DFT results

Calculations on Sr3In [P4/mmm, tetragonal] with DFT (r2SCAN) yield an interband ε2 (0.5 eV) of 68, an interband ε2 (0.75 eV) of 45, an interband ε2 (1 eV) of 24, an interband ε2 (1.25 eV) of 15, an interband ε2 (1.5 eV) of 10 and an interband ε2 (2 eV) of 5.2. Calculations on Sc4NS3 [Cmmm] with DFT (r2SCAN) yield an elastic constant (C11) of 217 GPa, an elastic constant (C12) of 56.8 GPa, an elastic constant (C13) of 86.0 GPa, an elastic constant (C22) of 250 GPa, an elastic constant (C23) of 43.6 GPa and an elastic constant (C33) of 234 GPa. Calculations on Sc4TiAl3 [P4/mmm] with DFT (r2SCAN) yield a magnetisation of 0.26 T and a spin polarisation at Fermi level of 8 %. With DFT (r2SCAN), we obtain for SrLaCuGaO5 [Cc, monoclinic] an energy of formation of -2.5 eV per atom. Calculations on Rb2MgTiS4 [I-4] with r²SCAN+rVV10 yield an electrons per atom (filled shells, Rb 4p) of 6.0, a band centre from the valence band top (filled shells, Rb 4p) of -9.68 eV, an electrons per atom (filled shells, Ti 3d) of 2.6, an electrons per atom (filled shells, S 3p) of 5.1 and a band centre from the valence band top (filled shells, S 3p) of -1.14 eV. Calculations on InSnSb [P3m1] with r²SCAN+rVV10 yield a field gradient Vzz (Sb) of 2.48 ×10²¹ V/m², a field gradient's asymmetry (Sb) of 0.00, a quadrupole coupling size (Sb) of 32.6 MHz and a highest NQR line (Sb) of 9.77 MHz. With r²SCAN+U, we obtain for TlNp2Br8 [P-1, triclinic] a plasma frequency of 0.39 eV, a rms Fermi velocity of 0.87 ×10⁵ m/s, a resistivity times mean free path of 300 ×10⁻¹⁶ Ω m², a lowest plasma frequency of 0.16 eV, a highest plasma frequency of 0.62 eV and a resistivity times mean free path along best axis of 129 ×10⁻¹⁶ Ω m². Calculations on RbAgInBr6 [C2, monoclinic] with r²SCAN+rVV10 yield a hole mass (along b) of 9.4 m_e and a hole mass (at 7° from the normal to the bc plane) of 21 m_e. Calculations on Cr2Se9 [C2/c] with r²SCAN+rVV10 yield a mean Bader charge (Cr) of 1.19 e and a mean Bader charge (Se) of -0.26 e. With r²SCAN+rVV10, we obtain for As2Se [P-3m1, trigonal] a colour CIELAB (L*) of 81, a colour CIELAB (a*) of 0.00, a colour CIELAB (b*) of -4 and a colour CIELAB (C*) of 4. With DFT (r2SCAN), we obtain for Hf2NiPt5 [Pbam, orthorhombic] a states at Fermi level with spin-orbit coupling of 0.06 per eV per atom and a cohesive energy with spin-orbit coupling of 6.33 eV/atom. With DFT (r2SCAN), we obtain for Sr2La2MgRuO8 [P4/mmm, tetragonal] a states at the Fermi level of 0.11 per eV per atom.